DFT results

- SiHCl3 on Si0.5Ge0.5(100)-(2×1):Cl, one Cl on every dimer atom, adsorbed as the whole molecule, 0.82 per square nanometre: r2SCAN+rVV10 (remark: one random arrangement of the alloy) shortest nonbonded distance from adsorbate Si to surface Cl 3.68 Å, largest change in Si-Cl bond length on adsorption 0.003 Å, largest change in Si-H bond length on adsorption -0.003 Å
- SiF4 adsorbed on Ge(100)-(2×1), with one Cl on each dimer atom, coverage 0.78 per nm², intact: r2SCAN+rVV10 shortest nonbonded distance from adsorbate Si to surface Cl 3.48 Å, largest change in Si-F bond length on adsorption 0.011 Å